Computed values

The (10-10) surface of wurtzite BeO (P63mc) (4.7 Å film) was studied in PBE, where its electron affinity equals 1.42 eV. Experimentally, BeO (P63mc) has an electron affinity of 1.5 eV.